DFT results

Task: estimate the PBEsol result for Co3CuAl2 [P3m1] (under 6 GPa).
Answer: electronic DOS in a window of about ±0.2 eV centered on the Fermi energy 0.961 states/eV per atom, spin polarisation near the Fermi level -44.95 % and maximum local spin moment 1.287 Bohr magnetons

Q: What does PBEsol+SOC give for WIrCo2 [Cmcm] (ε_biax = +1.6% in the (010) plane)?
A: The electronic DOS in a window of about ±0.2 eV centered on the Fermi energy is 0.816 states/eV per atom, the maximum local spin moment is 0.334 Bohr magnetons and the maximum absolute m_orb over all atomic sites is 0.014 Bohr magnetons.